Computed values

We ran HSE06 on V3O4F2 [P1] and found that its calculated smallest direct gap is 1.23 eV.

We ran r²SCAN on Sn3NiLa3Ge2 [P-62m] and found that its average net Bader charge per La atom is 1.39 e, its average net Bader charge per Ni atom is -0.54 e, its average net Bader charge per Sn atom is -0.41 e and its average net Bader charge per Ge atom is -1.20 e.